- SnIn2Sr8 in Immm: r2SCAN zz component of the In electric-field-gradient tensor in its principal axis system 7.31 ×10²¹ V/m², quadrupole asymmetry parameter for indium 0.79, In quadrupolar coupling magnitude 136 MHz, highest ν_NQR(In) 21.6 MHz, zz component of the Sn electric-field-gradient tensor in its principal axis system -7.74 ×10²¹ V/m², quadrupole asymmetry parameter for tin 0.19
- Na2TiWO6 in P4mm: r2SCAN zz component of the Na electric-field-gradient tensor in its principal axis system -0.35 ×10²¹ V/m², quadrupole asymmetry parameter for sodium 0.22, Na quadrupolar coupling magnitude 0.875 MHz, highest ν_NQR(Na) 0.441 MHz, zz component of the Ti electric-field-gradient tensor in its principal axis system -2.27 ×10²¹ V/m², quadrupole asymmetry parameter for titanium 0.00